transition state of the gas-phase protolysis Ti(CH3CH(CH3)O)4 + N2H4 → Ti(CH3CH(CH3)O)3(NH2NH) + CH3CH(CH3)OH, singlet path
functional: ωB97X-D3(BJ)
forming H–O bond length: 1.20 Å
H–O Mayer bond order (forming bond): 0.48

gas-phase protolysis Ni(acac)2 + CH3CH(CH3)OH → Ni(CH3CH(CH3)O)(acac) + Hacac, Hacac: acetylacetone (enol), acac: acetylacetonate
functional: ωB97X-D3(BJ)
H–O bond length (reacting bond, second reactant): 0.96 Å
H-O Mayer BO (reacting bond, reactant 2): 0.98

transition state of the gas-phase protolysis Ir(acac)(CO)2 + (CH3)2NNH2 → Ir(CH3N(CH3)NH)(CO)2 + Hacac, singlet path; Hacac: acetylacetone (enol), acac: acetylacetonate
functional: ωB97X-D3(BJ)
forming H–O bond length: 0.99 Å
H–O Mayer bond order (forming bond): 0.88